First-principles data

compound & space group & case & method & remark & γ$_{surf}$ [J m-2] \\
\hline
In$_3$Al$_8$BiSb$_{12}$(001) surface & P1, No. 1 & - & r2SCAN meta-GGA & - & 0.47 \\
Sr2VCl6 & P321 & (10-11) surface & r2SCAN meta-GGA & - & 0.36 \\
HfTiIr & Imma & (013) surface & r2SCAN meta-GGA & - & 2.51 \\
Cd3Te2Se & Cc & (13-3) surface & r²SCAN+rVV10 & - & 0.40 \\
Ga$_{16}$Sn$_7$OsO$_{32}$(001) surface & Cm, No. 8 & - & r2SCAN meta-GGA & - & 0.75 \\
K$_2$NaCl$_3$(10$\bar{1}$3) surface & P$\bar{3}$m1, No. 164 & - & r2SCAN meta-GGA & - & 0.22 \\
HfSeI(110) surface & P4$_2$/mmc, No. 131 & - & r²SCAN+rVV10 & - & 0.48 \\
ZrCoCu & Imma & (011) surface & r2SCAN meta-GGA & - & 2.00 \\
Rb$_3$Li(O$_2$)$_4$(112) surface & I4/mmm, No. 139 & - & r2SCAN meta-GGA & - & 0.17 \\
Sr$_2$Ca$_4$N$_3$Cl$_3$(10$\bar{1}$3) surface & P$\bar{3}$m1, No. 164 & - & r2SCAN meta-GGA & - & 0.59 \\
HfNi$_6$Si$_4$(11$\bar{2}$6) surface & R$\bar{3}$m, No. 166 & spin polarization neglected & DFT (PBEsol) & - & 2.07 \\
delafossite AgInO2 & R-3m & (01-12) surface & r2SCAN meta-GGA & - & 0.78 \\
Sc2MgO & R-3m & (10-17) surface & DFT (PBEsol) & - & 1.22 \\
YNi$_{27}$Si$_{26}$(211) surface & Pm$\bar{3}$m, No. 221 & spin polarization neglected & r2SCAN meta-GGA & perhaps lowered by a distortion & 0.54 \\
Bi$_3$Nb$_{12}$WO$_{36}$(10$\bar{1}$) surface & P1, No. 1 & - & r2SCAN meta-GGA & - & 1.18 \\
Zr4CuO2 & P63/mmc & (0001) surface & r2SCAN meta-GGA & - & 1.03 \\